First-principles data

At the DFT (r2SCAN) level, monoclinic Ru₂Rh₄Pt₃ (C2/m) shows an average partial charge on ruthenium by Bader partitioning of 0.34 e, an average partial charge on rhodium by Bader partitioning of 0.07 e and an average partial charge on platinum by Bader partitioning of -0.32 e.
According to DFT (r2SCAN), Fe2RuPt9 (P4/mmm) has an average partial charge on iron by Bader partitioning of 1.05 e, an average partial charge on ruthenium by Bader partitioning of 0.57 e and an average partial charge on platinum by Bader partitioning of -0.30 e.
According to DFT (r2SCAN), Y2Sc3Ge4 (Pnma) has an average partial charge on yttrium by Bader partitioning of 1.62 e, an average partial charge on scandium by Bader partitioning of 1.49 e and an average partial charge on germanium by Bader partitioning of -1.93 e.
At the DFT (r2SCAN) level, tetragonal Sr₄La₂MgRu₂O₁₂ (P4/nmm) shows an average partial charge on strontium by Bader partitioning of 1.59 e, an average partial charge on lanthanum by Bader partitioning of 2.10 e, an average partial charge on magnesium by Bader partitioning of 1.74 e, an average partial charge on ruthenium by Bader partitioning of 1.82 e and an average partial charge on oxygen by Bader partitioning of -1.33 e.
At the DFT (r2SCAN) level, tetragonal La₂Rh₄Sn₃As (P4̄m2) shows an average partial charge on lanthanum by Bader partitioning of 1.61 e, an average partial charge on rhodium by Bader partitioning of -0.88 e, an average partial charge on tin by Bader partitioning of 0.24 e and an average partial charge on arsenic by Bader partitioning of -0.41 e.
At the DFT (r2SCAN) level, K2SeF6 (P-3m1) shows an average partial charge on potassium by Bader partitioning of 0.91 e, an average partial charge on selenium by Bader partitioning of 2.31 e and an average partial charge on fluorine by Bader partitioning of -0.69 e.
According to r2SCAN+U, monoclinic U₂(C₂O₄)F₆·2H₂O (C2/c) has an average partial charge on uranium by Bader partitioning of 2.93 e, an average partial charge on hydrogen by Bader partitioning of 0.65 e, an average partial charge on carbon by Bader partitioning of 1.76 e, an average partial charge on oxygen by Bader partitioning of -1.24 e and an average partial charge on fluorine by Bader partitioning of -0.75 e.
According to DFT (r2SCAN), tetragonal SrNb₄O₆ (P4/mmm) has an average partial charge on strontium by Bader partitioning of 1.66 e, an average partial charge on niobium by Bader partitioning of 1.58 e and an average partial charge on oxygen by Bader partitioning of -1.33 e.